Simulation summary

HfWZn4 (F-43m), neutral W vacancy, 24-atom cell, from the pure elements by MS0 (remark: doubtful: it includes the strain energy of another functional's geometry) => E$_{form}$ 1.18 eV
orthorhombic Sc$_7$As$_2$Te$_2$ (Imm2, no. 44), neutral vacant Sc site (Va$_{Sc}$) (5-fold site), 33-atom cell, μ$_i$ = μ$_i$(pure element) by PBEsol => E$_{form}$ 1.59 eV
tetragonal Al$_3$PdCo$_2$ (P4/mmm, no. 123), neutral vacant Co site (Va$_{Co}$), 24-atom cell, μ$_i$ = μ$_i$(pure element) by rVV10 => E$_{form}$ 1.44 eV
rhombohedral ZnAuMgBa (R3m, no. 160), neutral vacant Mg site (Va$_{Mg}$), 32-atom cell, μ$_i$ = μ$_i$(pure element) by PBEsol => E$_{form}$ 1.05 eV
orthorhombic MoTi$_4$Si$_3$ (Cmmm, no. 65), neutral O in an interstitial position (O$_{i}$), 32-atom cell, μ$_i$ = μ$_i$(pure element) by SCAN+rVV10 (remark: doubtful: it includes the strain energy of another functional's geometry) => E$_{form}$ -3.70 eV
cubic PdRhCa$_2$ (Fm$\bar{3}$m, no. 225), neutral Ca antisite on the Pd site (Ca$_{Pd}$), 32-atom cell, μ$_i$ = μ$_i$(pure element) by PET-OMat-S (machine-learned potential) => E$_{form}$ 1.21 eV
monoclinic CrTiHf$_4$C$_4$ (C2/m, no. 12), neutral N in an interstitial position (N$_{i}$), 30-atom cell, μ$_i$ = μ$_i$(pure element) by mBEEF (remark: doubtful: it includes the strain energy of another functional's geometry) => E$_{form}$ -3.30 eV
monoclinic ordered Sn$_{0.1}$Ge$_{0.3}$Si$_{0.6}$ (Cm, no. 8), neutral vacant Si site (Va$_{Si}$) (site 5 of 6), 30-atom cell, μ$_i$ = μ$_i$(pure element) by WC (remark: doubtful: it includes the strain energy of another functional's geometry) => E$_{form}$ 1.78 eV
YSc3C2S2 (P3m1), neutral S vacancy (next to 6 Sc), 32-atom cell, from the pure elements by SevenNet-0+D3(BJ) (machine-learned potential) => E$_{form}$ 4.29 eV
tetragonal CuRh$_2$Mo (I4/mmm, no. 139), neutral vacant Mo site (Va$_{Mo}$), 32-atom cell, μ$_i$ = μ$_i$(pure element) by MACE-MPA-0 (machine-learned potential) => E$_{form}$ 2.52 eV
monoclinic MnN$_4$H$_8$Cl$_2$ (C2/m, no. 12), neutral vacant Cl site (Va$_{Cl}$), 45-atom cell, μ$_i$ = μ$_i$(pure element) by rSCAN (remark: doubtful: it includes the strain energy of another functional's geometry) => E$_{form}$ 4.44 eV
CaMg2Pt (Pnma), neutral Ca vacancy, 32-atom cell, from the pure elements by HSE06 (remark: doubtful: it includes the strain energy of another functional's geometry) => E$_{form}$ 2.09 eV
monoclinic InCu$_3$Au$_4$ (C2/m, no. 12), neutral Au antisite on the In site (Au$_{In}$), 32-atom cell, μ$_i$ = μ$_i$(pure element) by r²SCAN (remark: doubtful) => E$_{form}$ 0.48 eV
Pt6AuGa (P4/mmm), neutral Pt vacancy (next to 4 Au and 8 Pt), 32-atom cell, from the pure elements by AM05 (remark: doubtful: it includes the strain energy of another functional's geometry) => E$_{form}$ 1.79 eV
cubic AgYMg$_2$ (F$\bar{4}$3m, no. 216), neutral vacant Ag site (Va$_{Ag}$), 32-atom cell, μ$_i$ = μ$_i$(pure element) by PBEsol => E$_{form}$ 1.81 eV
rhombohedral RhCdF$_6$ (R$\bar{3}$, no. 148), neutral O in an interstitial position (O$_{i}$), 32-atom cell, μ$_i$ = μ$_i$(pure element) by r²SCAN+D3(BJ) => E$_{form}$ 1.78 eV